Computed values

DFT (r2SCAN) predicts that CeRhGe in Pnma, #62 has a small-sphere absorption in water over the 400–700 nm range of 12 μm²/μm³ and a small-sphere absorption in water over the 700–1350 nm range of 4.5 μm²/μm³.
DFT (r2SCAN) predicts that Co5Si in P4/mmm has a reflectivity at 450 nm of 53 %, a reflectivity at 550 nm of 58 %, a reflectivity at 633 nm of 59 % and a reflectivity at 650 nm of 59 %.
DFT (r2SCAN) gives Y2Ir12P7 in P-3, #147 a D(EF) of 0.44 per eV per atom.
DFT (r2SCAN) gives W2MnFe3 in R-3m, #166 an EFG Vzz (W) of 2.91 ×10²¹ V/m², an electric field gradient asymmetry η at the tungsten nucleus of 0.00, an EFG Vzz (Mn) of -0.17 ×10²¹ V/m², an electric field gradient asymmetry η at the manganese nucleus of 0.00, a Mn quadrupolar coupling constant CQ (absolute value) of 1.38 MHz and a highest pure quadrupole resonance frequency of manganese of 0.415 MHz.
DFT (r2SCAN) predicts that Fe2AlSi in Pm-3m, #221 (remark: metallic, and in good metals electrons carry most of the heat) has a K/G of 1.67, a longitudinal sound velocity vL of 8.09 km/s, a S-wave velocity VS of 4.67 km/s, a vm of 5.18 km/s, a TD of 699 K and a κph,min of 2.0 W/m-K.
DFT (r2SCAN) gives CaNi6B4 in P-3m1, #164 an EFG Vzz (Ca) of 3.81 ×10²¹ V/m², an electric field gradient asymmetry η at the calcium nucleus of 0.00, a Ca quadrupolar coupling constant CQ (absolute value) of 3.76 MHz, a highest pure quadrupole resonance frequency of calcium of 0.805 MHz, an EFG Vzz (Ni) of -1.72 ×10²¹ V/m² and an electric field gradient asymmetry η at the nickel nucleus of 0.74.
DFT (r2SCAN) predicts that NaTiVS4 in Cm has a mean atoms-in-molecules (AIM) charge on Na of 0.87 e, a mean atoms-in-molecules (AIM) charge on Ti of 1.87 e, a mean atoms-in-molecules (AIM) charge on V of 1.55 e and a mean atoms-in-molecules (AIM) charge on S of -1.07 e.
r2SCAN+rVV10 predicts that the 155Gd Mössbauer resonance in Gd2ICl5 in Pm, #6 has a ⟨δ⟩ relative to the SmPd3 source of 0.63 mm/s.
r2SCAN shifted to the HSE06 gap gives GaSb3(PO4)6 in R3, #146 a photon energy hν at the 1 per micron onset of direct absorption of 5.56 eV, a calculated absorption onset energy minus bandgap of 0.66 eV, a photon energy hν at the 10 per micron onset of direct absorption of 5.86 eV, a coefficient of direct absorption for 589 nm light of 0.00 per μm and a theoretical maximum power conversion efficiency of a 0.5 μm thick solar cell from direct absorption of 0.0 %.
DFT (r2SCAN) predicts that GdPtCrO6 in P-31c, #163 has a DOS at the Fermi level (SOC included) of 0.40 per eV per atom.
r2SCAN+rVV10 predicts that K3TlPa2Se6 in C2/m, #12 has a formation enthalpy of -1.5 eV/atom.
r2SCAN+rVV10 gives RbLiPdCl6 in P312, #149 an average Bader volume of Rb of 28.4 Å3, an average Bader volume of Li of 3.5 Å3, an average Bader volume of Pd of 12.6 Å3 and an average Bader volume of Cl of 30.3 Å3.
DFT (r2SCAN) gives Hf4Bi2AsP in P-3m1, #164 a n(Hf 5d) per atom summed over filled states of 3.2, an occupied Hf 5d band centre relative to EF of -2.90 eV, a n(Bi 6s) per atom summed over filled states of 1.6, an occupied Bi 6s band centre relative to EF of -11.41 eV, a n(Bi 6p) per atom summed over filled states of 3.6 and an occupied Bi 6p band centre relative to EF of -3.02 eV.
DFT (r2SCAN) gives La2CuZn2 in C2/m, #12 a plasma frequency of 2.80 eV, a vF,rms of 3.09 ×10⁵ m/s, a product of electrical resistivity ρ and carrier mean free path λ of 20.6 ×10⁻¹⁶ Ω m², a plasma frequency along the direction where it is lowest of 2.48 eV, an ωp,max of 3.01 eV and a ρλ product along the best axis of 17.5 ×10⁻¹⁶ Ω m².
DFT (r2SCAN) predicts that Mg4TiPt5 in P4/mmm has a magnetic polarization J of 0.052 T and a spin polarization at the Fermi level of 12 %.
DFT (r2SCAN) predicts that Mg3Ni2Pd in P4/mmm has a mean atoms-in-molecules (AIM) charge on Mg of 1.57 e, a mean atoms-in-molecules (AIM) charge on Ni of -1.55 e and a mean atoms-in-molecules (AIM) charge on Pd of -1.60 e.
DFT (r2SCAN) gives Fe2Ni5Pt5 in C2/m a plasma frequency of 4.91 eV, a vF,rms of 4.02 ×10⁵ m/s, a product of electrical resistivity ρ and carrier mean free path λ of 11.1 ×10⁻¹⁶ Ω m², a plasma frequency along the direction where it is lowest of 4.60 eV, an ωp,max of 5.18 eV and a ρλ product along the best axis of 9.97 ×10⁻¹⁶ Ω m².
DFT (r2SCAN) predicts that Sr2IrAl2 in R-3m, #166 has a shortest Ir–Al bond length of 2.53 Å and a shortest Sr–Al bond length of 3.29 Å.
r2SCAN+U gives Na2Ni2RuO6 in C2/m, #12 a shortest Ru–O bond length of 1.95 Å, a shortest Ni–O bond length of 1.97 Å and a shortest Na–O bond length of 2.34 Å.
r2SCAN+rVV10 gives HfSnS4 in C2/m, #12 a calculated smallest same-k valence-to-conduction gap with SOC of 0.99 eV.
r2SCAN+rVV10 predicts that In4SnSe4 in Pa-3 has an EFG Vzz (Sn) of -0.021 ×10²¹ V/m² and an electric field gradient asymmetry η at the tin nucleus of 0.00.
DFT (r2SCAN) gives BaMgAu2Ga2 in P-3m1, #164 an elastic constant C11 of 133 GPa, an elastic constant C12 of 61.5 GPa, an elastic constant C13 of 29.6 GPa, an elastic constant C33 of 103 GPa, an elastic constant C44 of 22.2 GPa and an elastic constant C14 of 4.9 GPa.
DFT (r2SCAN) gives NbRhZn2 in F-43m, #216 a plasma frequency of 0.50 eV, a vF,rms of 1.66 ×10⁵ m/s and a product of electrical resistivity ρ and carrier mean free path λ of 358 ×10⁻¹⁶ Ω m².
r2SCAN+U predicts that Rb2TlNiF6 in R-3 has an absolute local spin moment on Ni including SOC of 1.70 μ_B.